Computed values

compound  case  theory  remark  fractional contribution of the defect's aluminum atom to the kinetic energy of the mode  fractional contribution to the kinetic energy of the mode from one nitrogen atom located 1.68 Å from the defect beryllium  kinetic energy fraction of the mode localized on a Ga neighbor at 2.60 Å from the defect Be  kinetic energy fraction of the mode localized on a Ga atom near the defect  kinetic energy fraction of the mode localized on a Ga neighbor at 2.26 Å from the defect Be  tilt of the defect Al atom's oscillation direction away from the c-axis [°]
wurtzite GaN  (Al_Ga + Be_i) complex, charge +2, Cs symmetry, local vibrational mode: the 10th highest of 10 found about its light atoms, in a phonon gap  r²SCAN  further local modes may be missing  0.36  0.04  0.04  0.03  0.02  84